bare Al(111), ordered monolayer of the amine C12H27N (R-NH2 → RNH2*, R = dodecyl), 4.15 molecules per nm², 2 per cell | optB88-vdW on rev-vdW-DF2 geometries (remark: not checked against measurements; noisy by about 0.05 eV) | work function of the unfunctionalized surface 4.21 eV
zircon-type HfSiO4, defect pair of La substituting for Hf and P substituting for Si, charge -1, spin 1/2, about C1 symmetry, nucleus: O with 1 Si at 1.63 Å and 2 Hf at 2.11 to 2.26 Å, 3.21 Å from the atom with the most spin | HSE06 (remark: this charge is never the stable one) | ¹⁷O HFC principal value A_ii (lowest in magnitude) -10.6 MHz | principal component of A(¹⁷O) with the second-largest magnitude -10.8 MHz | oxygen-17 hyperfine interaction tensor eigenvalue farthest from zero -17.0 MHz | core contribution to the ¹⁷O Fermi contact term 1.27 MHz
IrF6* + B* → IrF5* + BF* on Ir(111) predosed to 21.3 B per nm², supercell area of 1.03 nm² | optB88-vdW//rev-vdW-DF2 (remark: the same calculation in rev-vdW-DF2 missed its lab check on clean surfaces' barriers; the surface itself rearranges; an adsorbed state may be short-lived; the search may have missed a lower arrangement of the layer; the barrier may be too low, as DFT didn't follow the whole path; only an estimate, as no saddle converged) | activation energy E_a (reference: reactants adsorbed separately) 0.96 eV
theta-Al2O3 [C2/m], Hf on Al's site next to a vacancy of Al, charge -1, spin 1/2, on the Al site with 4 O at a mean 1.77 Å and the Al site with 6 O at a mean 1.93 Å, about Cs symmetry, nucleus: Al with 6 O at 1.80 to 2.08 Å, part of the defect, 6.32 Å from the atom with the most spin | PBEsol on HSE06 geometries (remark: the isotropic part lacks core polarization) | isotropic hyperfine parameter a for ²⁷Al -1.19 MHz | ²⁷Al dipolar hyperfine coupling b (A_∥ = a_iso + 2b) 0.07 MHz
amorphous In-Ga-Zn oxide (In:Ga:Zn = 1:4:1), O atom (neighbours Ga at 1.84 Å (which has 4 O), Ga at 1.89 Å (4 O), Ga at 1.90 Å (4 O)), defect-free, quenched sample 8, 1 eV broadening, energy scale calibrated to ZnO's measured peak | LAK with a full core hole on r2SCAN geometries (remark: such values missed their lab check; a learned potential made the glass) | leading-edge position of the O K-edge XAS at σ_abs = 0.25 Mb 533.14 eV | O K-edge XAS centroid (528–548 eV) 538.67 eV | position of the 1st of 2 absorption peaks at the O K edge 534.8 eV | energy position of oxygen K-edge XANES peak 2 of 2 538.1 eV
bilayer of GaSe-type Ga2SSe (Se-Ga-Ga-S from the bottom) on PtSe2 in AbC BccB stacking, stacking sequence read from the bottom up, capital letters denote anions, lattice-matched by strain | rev-vdW-DF2 (remark: not checked against measurements) | valence band edge referenced to the upper vacuum level -5.809 eV | E_C − E_vac,top -4.642 eV
hexagonal La2O3, defect pair of Ge substituting for La and Ge substituting for La, charge +1, spin 1/2, about C1 symmetry, nucleus: Ge with 3 O at 1.80 to 1.87 Å, part of the defect and with the most spin | r2SCAN on HSE06 geometries (remark: this charge is never the stable one; the isotropic part lacks core polarization) | ⁷³Ge Fermi contact hyperfine interaction -602 MHz | ⁷³Ge anisotropic hf coupling A_aniso (A∥ = A_iso + 2A_aniso) -18.5 MHz
amorphous HfO2 with 6.7 F atoms/nm², C atom (bonded to 3 H and Si; one of 3 alike) of intact adsorbed SiHMe3, adsorbate coverage of 0.84 per nm² | PBEsol ΔSCF on r2SCAN+rVV10 geometries (remark: not checked against measurements; one small patch, and a learned potential made the glass; the surface is metastable, as it has a lower form) | core-level C 1s binding-energy shift (relative to C bonded to 3 H and Si in gaseous SiHMe3) -0.13 eV
reaction Al(CH3CH(CH2)CH3)2Cl* → Al(CH3CH(CH2)CH3)Cl* + CH3CH(CH2)CH3* on Al/Cu-terminated θ-CuAl2(101) | r2SCAN+rVV10//rev-vdW-DF2 (remark: this method puts whole depositions too far uphill) | energy change of the surface reaction, each species adsorbed on its own -0.06 eV
BOC(CH3)(CHC(CH3)(O)) adsorbed on Pt(111) | RPBE//rev-vdW-DF2 (remark: the same calculation in rev-vdW-DF2 missed its lab check) | formation energy (gas-phase reference states: BH3, H2O, CH4, H2) 4.55 eV
Ta–Hg pair (neutral atoms, isolated), lowest electronic state found, relative to the separated-atom limit | scalar-relativistic r2SCAN (remark: not checked against measurements) | interatomic potential energy U(r) at r = 1 Å 320.3 eV | interatomic potential energy U(r) at r = 1.1 Å 201.4 eV
AlN, defect pair of Ge substituting for Al and an Al monovacancy, charge 0, spin 1, about C1 symmetry, nucleus: Al with 4 N at 1.87 to 1.89 Å, 1.87 Å from the atom with the most spin, the higher in isotropic coupling's size of 2 such | HSE06 | ²⁷Al nuclear quadrupole coupling constant (NQCC) -3.57 MHz | EFG asymmetry (V_xx − V_yy)/V_zz 0.68 | Voronoi spin population of the atom -0.001 electrons | s-orbital spin population in the atom's PAW sphere -0.003 electrons | p contribution to the site's PAW-sphere spin magnetisation -0.005 electrons | d contribution to the site's PAW-sphere spin magnetisation 0.004 electrons
amorphous mixed oxide of indium, gallium and zinc in the atomic proportions 2:3:1, O atom (bonded to 1 In and 2 Ga; 2.58 Å from the defect) at interstitial H (charge -1; as H on metal; nearest metals In at 1.8 Å, Zn at 1.9 Å, Ga at 2.3 Å, In at 2.6 Å and In at 3.5 Å) | HSE06 on r2SCAN geometries (remark: such values missed their lab check; a learned potential made the glass; usually not the lowest form at this charge; includes a lasting rearrangement of the glass) | ¹⁷O quadrupolar coupling constant C_Q 5.66 MHz
InP, defect pair of Sn substituting for In and an In monovacancy, defect charge of -2 | r²SCAN | Bader partial charge q on one phosphorus atom lying 1.2 Å from the defect center -0.64 e | average Bader charge of 2 P atoms 3.0 Å from the defect center -0.66 e | average Bader charge of 2 P atoms 3.3 Å from the defect center -0.84 e | average Bader charge of 2 In atoms 3.4 Å from the defect center 0.80 e | average Bader charge of 2 In atoms 3.6 Å from the defect center 0.79 e | Bader partial charge q on one phosphorus atom lying 4.0 Å from the defect center -0.67 e
monoclinic ZrO2 [P21/c, monoclinic], defect pair of Cl substituting for O and N substituting for O, charge +3, spin 1/2, on the O site with 3 Zr at a mean 2.09 Å and the O site with 3 Zr at a mean 2.09 Å, about C1 symmetry, nucleus: Zr with 6 O at 2.07 to 2.34 Å and 1 N at 2.26 Å, 2.26 Å from the atom with the most spin | HSE06 (remark: the isotropic part lacks core polarization) | Zr-91 spin-dipolar hyperfine constant A_dip (A∥ = A_iso + 2A_dip) -0.81 MHz
quartz (SiO2) [P3221, trigonal], defect pair of B substituting for Si and K at an interstitial site, charge +1, spin 1/2, about C1 symmetry, nucleus: O with 1 Si at 1.65 Å and 1 K at 2.44 Å, with the most spin | r2SCAN on HSE06 geometries (remark: in a test radical the isotropic part was over 25% off the all-electron value) | isotropic part of the ¹⁷O hyperfine tensor -92.5 MHz | A_dip(¹⁷O) (A∥ = A_iso + 2A_dip) -129 MHz
clean anatase TiO2(101), C atom (bonded to 3 H and C; one of 4 alike) of intact adsorbed SiH3(NiPr2), adsorbate coverage of 0.86 per nm² | r2SCAN on r2SCAN+rVV10 geometries | ground-state QTAIM charge of C 0.03 e | Bader atomic charge q(C) in the core-hole final state, hole charge counted -1.09 e | increase in the adsorbate's Bader electron population with the core hole (an overestimate of the charge transfer) 0.07 | range of initial-state C 1s core-level shifts among like atoms (max − min) 0.32 eV
C [Fd-3m, cubic], N at an interstitial site, spin-polarized, total moment 0 μB at charge state +1 and 1 μB at charge state 0 | DD-r2SCAN (remark: such values missed their lab check) | E_em^vert (e⁻ capture, initial q = +1) 4.72 eV | vertical photoionization energy for electron emission from charge state 0 4.97 eV | vertical optical emission energy, defect to valence band, charge 0 before capture 0.62 eV | vertical excitation energy from the VBM to the defect level, initial charge state +1 0.86 eV
AgInP2Se6 monolayer with the CuInP2S6 prototype structure, PE phase, fully optimized cell | r2SCAN+rVV10 (remark: not checked against measurements; it has no polar well) | energy measured from the polar state -0.01 meV per 10-atom cell
hydroxylated bixbyite In2O3(111) with 3.4 bridging OH/nm², reaction O-H* + Ti(NMe2)4 → O-Ti(NMe2)3* + HNMe2 (first ligand exchange), 1.78 nm² supercell | r2SCAN+rVV10 (remark: other bonds change too) | formed Ti-O bond length in the final state (FS) 1.73 Å
(2×1)-reconstructed Si0.5Ge0.5(100) with each dimer atom capped by a single Cl, surface Ge atom (bonded to H and 3 Si; 2.0 Å below the adsorbate-free surface's top heavy atom) beside reacted trisilylamine (split into ClH8NSi3 (with Cl from the slab, with no bond to the surface) and H (on Ge)), adsorbate coverage of 0.82 per nm² | r2SCAN on r2SCAN+rVV10 geometries (remark: one random arrangement of the alloy; other products may be lower) | ground-state QTAIM charge of Ge 0.07 e | Bader atomic charge q(Ge) in the core-hole final state, hole charge counted -0.56 e
GaAs, defect pair of an As-on-Ga antisite and Si substituting for Ga, charge +1, atom: Si with 4 As at 2.32 to 2.40 Å, part of the defect | HSE06 ΔSCF on r2SCAN geometries (remark: such values missed their lab check; one k-point can split like atoms by about 0.3 eV; the frozen core may make Si's shifts 10 to 20% too large) | Si 2p core-level binding energy shift relative to substitutional Si on the Ga site in charge state +1 -0.22 eV
amorphous mixed oxide of indium, gallium and zinc in the atomic proportions 2:1:2, Ga atom (neighbours O at 1.80, 1.84, 1.87 and 1.98 Å; nearest metal Zn at 2.89 Å), pristine structure from quench run 6 | LAK ΔSCF on r2SCAN geometries (remark: not checked against measurements; a learned potential made the glass) | E_B(Ga 2p) − ⟨E_B(Ga 2p, defect-free film)⟩ 0.17 eV
bare ruthenium (0001) substrate, band of the symmetric C-H stretch of CH2 bonded to C and three Ru (one mode per cell) at the reacting site before the step ZnEt* → Zn* + Et* (earlier: ZnEt2 dissociates at its bond to Et), 1.0 nm² surface cell | r2SCAN+rVV10 (remark: such values missed their lab check in r2SCAN+rVV10) | harmonic frequency 2373 cm^-1 | harmonic wavenumber with deuterium substituted for hydrogen 1723 cm^-1